First-principles data

PBEsol run on Si: silicon with 1 B and 3 N added, and 3 Si removed, structure 5ab357 finished: E − E_start = 0.09 eV